sphalerite-structure GaN:(Sr,Ge) with 16.7 at.% Sr and 16.7 at.% Ge relative to all cations (zero external stress, random alloy modelled by one Ga32Sr8Ge8N48 SQS) was studied in HSE06 on r2SCAN+rVV10 geometries (remark: this method missed its lab check), where its calculated band-gap energy (counting any defect levels) equals 1.66 eV.

Within HSE06 on r2SCAN+rVV10 geometries, lutetium-doped tetragonal HfO2 (space group P42/nmc) with Lu on 6.25% of its cation sites and compensating vacancies on 1.56% of its O sites (on a (111) polar-phase template at +2% epitaxial strain, in its own energetically favored orientation, one Hf30Lu2O63 quasirandom configuration) (remark: not checked against measurements; the tetragonal cell is distorted, and is tetragonal only on average) is found to have a calculated band-gap energy (counting any defect levels) of 5.90 eV.

Within HSE06 on r2SCAN+rVV10 geometries, wurtzite AlN with substitutional Ca on 6.25% of cations, charge-compensated by N vacancies on 2.08% of the N sublattice (0 GPa, one Al45Ca3N47 quasirandom supercell, lowest of the unconstrained ferroelectric switching paths found, 48 formula units) is found to have a calculated band-gap energy (at the transition state) of 2.70 eV.

Within HSE06 on r2SCAN+rVV10 geometries, wurtzite ZnO with Ca on 16.7% of the cation sites (stress-free, one quasi-random Zn40Ca8O48 cell, uniform polarization reversal through the layered hexagonal structure) is found to have a calculated band-gap energy (at the transition state) of 2.96 eV.

a single layer of SnS-type PbGeSSe with Ge and Se in the upper sublayer and Pb and S in the lower sublayer (polar initial guess, then relaxed) was studied in HSE06 on r2SCAN+rVV10 geometries (remark: not checked against measurements), where its calculated band-gap energy equals 1.58 eV.

La-Ta co-doped m-ZrO2 (P21/c), 6.25 cat% La and 6.25 cat% Ta (on a (001) polar-phase template at -2% epitaxial strain, in its own energetically favored orientation, one Zr28La2Ta2O64 quasirandom configuration) was studied in DFT-r2SCAN (remark: not checked against measurements), where its calculated band-gap energy (counting any defect levels) equals 4.10 eV.

Within DFT-PBEsol, rutile TiO2 with 1 Ti replaced by Ga and 1 interstitial lithium in a supercell of 16 formula units (lowest-energy config. found, stress = 0, SG Cm) (remark: not checked against measurements; the rutile cell can't hold a distortion that may lower it) is found to have a calculated band-gap energy of 1.99 eV.

Within HSE06 on r2SCAN+rVV10 geometries, tetragonal P42/nmc HfO2:La (12.5% of cation sites) with compensating vacancies on 3.12% of O sites and the dopants occupying adjacent cation planes in sequence, normal to the a axis of the polar phase (variable-cell relaxation to zero stress, Hf28La4O62 supercell) (remark: not checked against measurements; the tetragonal cell is distorted, and is tetragonal only on average) is found to have a calculated band-gap energy (counting any defect levels) of 5.85 eV.

single-layer α-In2Se3-structured Al2SSe2 with atomic planes Se/Al/S/Al/Se from the bottom up (relaxed from a polar start, tetrahedral metal below and octahedral metal above) was studied in DFT-r2SCAN (remark: not checked against measurements), where its calculated band-gap energy equals 2.11 eV.

SrZrO3 perovskite with 1 W on Zr sites and 1 strontium vacancy per 8 f.u. (lowest in energy of the arrangements tried, cell shape and volume relaxed, space group P1) was studied in HSE06 on r2SCAN+rVV10 geometries (remark: not checked against measurements), where its calculated band-gap energy equals 3.89 eV.

Within DFT-r2SCAN, rock salt Al0.67Sc0.33N with As on 4.17% of the anion sites (stress-free, one quasi-random Al32Sc16N46As2 cell) (remark: the same calculation in HSE06 missed its lab check) is found to have a calculated band-gap energy (counting any defect levels) of 0.94 eV.

wz-ZnO:Li,Ga with 25% Li and 25% Ga as percentages of all cation sites (0 GPa, one Zn24Li12Ga12O48 quasirandom supercell, lowest of the unconstrained ferroelectric switching paths found, 48 formula units) was studied in HSE06 on r2SCAN+rVV10 geometries, where its calculated band-gap energy (at the transition state) equals 2.11 eV.

Within HSE06 on r2SCAN+rVV10 geometries, wurtzite ZnS containing 50 at.% cadmium relative to total cations (zero external stress, random alloy modelled by one Zn24Cd24S48 SQS) (remark: this method missed its lab check) is found to have a calculated band-gap energy (counting any defect levels) of 2.69 eV.

Within HSE06 on r2SCAN+rVV10 geometries, wz-GaN:Mg,W with 37.5% Mg and 12.5% W as percentages of all cation sites (zero external stress, random alloy modelled by one Ga24Mg18W6N48 SQS) (remark: this method missed its lab check) is found to have a calculated band-gap energy (counting any defect levels) of 0.94 eV.

HfO2:(Ba,W) in the polar Pca2₁ phase, on 3.12% and 3.12% of cation sites respectively (zero external stress, random alloy modelled by one Hf30BaWO64 SQS) was studied in DFT-r2SCAN (remark: not checked against measurements), where its calculated band-gap energy (counting any defect levels) equals 2.63 eV.

anatase TiO2 with 1 Ga for Ti and 1 Sb for Ti in 16 formula units (lowest arrangement found, stress-free, space group Pm) was studied in HSE06 on r2SCAN+rVV10 geometries (remark: not checked against measurements), where its calculated band-gap energy equals 3.82 eV.

Ba/Nb-codoped ZrO2 in the antipolar Pbca phase, 3.12 cation% Ba and 6.25 cation% Nb (zero external stress, random alloy modelled by one Zr29Nb2BaO64 SQS) was studied in DFT (LDA) (remark: not checked against measurements), where its calculated band-gap energy (counting any defect levels) equals 2.81 eV.

AlN:Ga,Y (4.17 and 4.17 cat%, respectively), layered hexagonal structure with the layers fixed flat (zero external stress, random alloy modelled by one Al44Ga2Y2N48 SQS) was studied in HSE06 on r2SCAN+rVV10 geometries (remark: this method missed its lab check), where its calculated band-gap energy (counting any defect levels) equals 4.26 eV.

La-V co-doped m-HfO2 (P21/c), 9.38 cat% La and 9.38 cat% V (zero external stress, random alloy modelled by one Hf26La3V3O64 SQS) was studied in DFT-HSE06 (remark: not checked against measurements), where its calculated band-gap energy (counting any defect levels) equals 3.69 eV.

a GaSe-supported HfSSe layer (Se-Hf-S bottom to top) in AbbA CaB registry (stacking listed bottom to top, anions in uppercase, layers strained to a common in-plane lattice constant) was studied in rev-vdW-DF2 (remark: not checked against measurements), where its calculated band-gap energy equals 0.71 eV.

Within HSE06 on r2SCAN+rVV10 geometries, a vertically stacked bilayer of ZrSSe over SnS2 (ZrSSe ordered Se-Zr-S from below) in AbC AbC stacking (stacking listed bottom to top, anions in uppercase, layers strained to a common in-plane lattice constant) (remark: not checked against measurements) is found to have a calculated band-gap energy of 1.25 eV.

Within HSE06 on r2SCAN+rVV10 geometries, antipolar orthorhombic Pbca ZrO2 with a gadolinium cation fraction of 12.5% and a compensating oxygen-vacancy concentration of 3.12% of O sites (on a (001) polar-phase template at 0% epitaxial strain, in its own energetically favored orientation, one Zr28Gd4O62 quasirandom configuration) (remark: not checked against measurements; 4f levels left out) is found to have a calculated band-gap energy (counting any defect levels) of 5.19 eV.

Within DD-PBE0 on r2SCAN+rVV10 geometries, perovskite KTaO3 ((110) film at -2% biaxial strain, space group Cmmm) (remark: not checked against measurements) is found to have a calculated band-gap energy of 3.76 eV.

Within DFT (LDA), NaCl-type AlN with magnesium substituting for 18.8% of the cations and charge-balancing vacancies at 6.25% of the nitrogen positions (zero external stress, random alloy modelled by one Al39Mg9N45 SQS) (remark: the same calculation in HSE06 missed its lab check) is found to have a calculated band-gap energy (counting any defect levels) of 1.68 eV.

Within rev-vdW-DF2, a bilayer of GaSe-type GaInS2 (S-Ga-In-S from the bottom) in AbbA CaaC stacking (site order: bottom to top, uppercase = anion) (remark: not checked against measurements) is found to have a calculated band-gap energy of 1.33 eV.

Within optB86b-vdW, parallel AbC BcA-stacked bilayer ZnI2 (CdI2-type) (site order: bottom to top, uppercase = anion) (remark: not checked against measurements) is found to have a calculated band-gap energy of 1.72 eV.

Within HSE06 on r2SCAN+rVV10 geometries, perovskite CaTiO3 with 4 Ca replaced by Pb in a supercell of 8 formula units (single stress-free SQS cell, P42mc) (remark: not checked against measurements; functionals give different forms of the perovskite cell; one mode may be slightly unstable) is found to have a calculated band-gap energy of 3.27 eV.

Within HSE06 on r2SCAN+rVV10 geometries, non-centrosymmetric orthorhombic Pca21 Hf0.5Zr0.5O2 with S on 6.25% of the anion positions (zero pressure, single Hf16Zr16O60S4 SQS realization, uniform (no nucleation or domain walls) switching via Pbcm with through-plane O displacement past the cations) is found to have a calculated band-gap energy (at the transition state) of 3.95 eV.

Within DFT-PBEsol, sphalerite-structure ZnO:(Li,Sc) with 4.17 at.% Li and 4.17 at.% Sc relative to all cations (zero external stress, random alloy modelled by one Zn44Li2Sc2O48 SQS) (remark: the same calculation in HSE06 missed its lab check) is found to have a calculated band-gap energy (counting any defect levels) of 0.75 eV.

Within HSE06 on r2SCAN+rVV10 geometries, layered hexagonal (held flat) BeO with Zn on 41.7% of the cation sites (stress-free, one quasi-random Be28Zn20O48 cell) (remark: this method missed its lab check) is found to have a calculated band-gap energy (counting any defect levels) of 4.61 eV.

Within HSE06 on r2SCAN+rVV10 geometries, polar orthorhombic ZrO2 (space group 29) with a cation-site Ce fraction of 12.5% (on a (001) polar-phase template at -2% epitaxial strain, in its own energetically favored orientation, one Zr28Ce4O64 quasirandom configuration) (remark: not checked against measurements) is found to have a calculated band-gap energy (counting any defect levels) of 3.91 eV.

polar orthorhombic ZrO2 (space group 29) with a cation-site Ti fraction of 12.5% (on a (001) polar-phase template at 0% epitaxial strain, in its own energetically favored orientation, one Zr28Ti4O64 quasirandom configuration) was studied in HSE06 on r2SCAN+rVV10 geometries (remark: not checked against measurements), where its calculated band-gap energy (counting any defect levels) equals 4.61 eV.